formula  case  functional  bond length from Cd to the ligand's carboxyl O [Å]  bond length from Cd to hydroxide [Å]  shortest bond length from Cd to water [Å]  longest bond length from Cd to water [Å]
Cd(C3H2O4)(OH)(H2O)3⁻ (aq)  distorted trigonal bipyramidal, singlet, ligand bound by 1 carboxyl O; ligand, in any protonation state: malonate  B3LYP-D4/C-PCM with no outer waters  2.260  2.112  2.360  2.438